Calculated properties

Compound & Theory & Remark & Energy change on moving the defect from bulk TiN to the boundary (negative if energetically favourable) [eV] \\
\hline
diffusion of the interstitial Cu along the Σ11 (113)[1-10] symmetric tilt grain boundary in rock-salt TiN & r²SCAN & not checked against measurements & -7.41 \\